Simulation summary

rev-vdW-DF2 run on Br6MgSr2 (No. 12) finished: lowest optical phonon frequency at Γ (imaginary shown as negative) = 43.25 cm⁻¹
r2SCAN meta-GGA run on silicon ditelluride (SiTe2) (No. 140) finished: density of states N(E) averaged over approximately E_F ± 0.2 eV = 0.265 states/eV per atom
r2SCAN meta-GGA run on As2In3KSe2 (No. 115) finished: cell volume per atom = 32 Å³/atom
DFT-LDA run on Kr (Fm-3m), at 4 GPa finished: photon energy at which the absorption coefficient reaches 10 μm⁻¹ = 8.123 eV, 589 nm reflectivity = 7.199 %, n(589 nm) = 1.733, imaginary part of the refractive index at 589 nm = 0.000, n(193 nm) = 1.961, imaginary part of the refractive index at 193 nm = 0.000 [experimental value: Kr (solid, Fm-3m) at ambient pressure: refractive index = 1.367 (at 589 nm, 67 K)]
DFT (PBEsol) run on Fe2CoMn3 (P2/m), at 12 GPa finished: unit cell dimension a = 4.179 angstrom, cell length b = 2.390 angstrom, unit-cell edge length c = 5.883 angstrom, density ρ = 9.481 g/cm3, ⟨d_NN⟩ = 2.384 angstrom, minimum first-shell distance around Mn = 2.383 angstrom
TM run on hexagonal iron germanide finished: density of states N(E) averaged over approximately E_F ± 0.2 eV = 0.675 states/eV per atom, spin polarization near E_F = -41.28 %, maximum site-projected spin moment = 1.472 Bohr magnetons [experimental value: ordered moment = 1.67 μB (hexagonal, for Fe, 4.2 K)]
PBEsol+DMFT run on AlPd3 (No. 221) finished: largest long-lived d-shell local moment in the paramagnetic state = 0.039 Bohr magnetons, max. instantaneous d moment = 0.697 Bohr magnetons, effective mass enhancement = 1.063
r2SCAN meta-GGA run on Ir2Ni (C2/m) finished: magnetic moment = 0.4 μ_B/atom